CaYPdAu (Amm2) by DFT (r2SCAN) -> volume 23.5 Å³/atom
Nd(HSeO3)(SeO3)·2H2O (P212121) by r2SCAN+rVV10 -> nearest neighbours (H–O) 0.97 Å, nearest neighbours (Se–O) 1.68 Å, nearest neighbours (Nd–O) 2.37 Å
MoRuRhPt (Pmmm) by DFT (r2SCAN) -> width of hyperbolic range 0.00 eV, mean interband ε2 from 800 to 2500 nm 71
ScGeTe3 (P21/m) by r2SCAN+rVV10 -> field gradient Vzz (Sc) 0.40 ×10²¹ V/m², field gradient's asymmetry (Sc) 0.64, quadrupole coupling size (Sc) 2.14 MHz, highest NQR line (Sc) 0.439 MHz, field gradient Vzz (Ge) -3.40 ×10²¹ V/m², field gradient's asymmetry (Ge) 0.49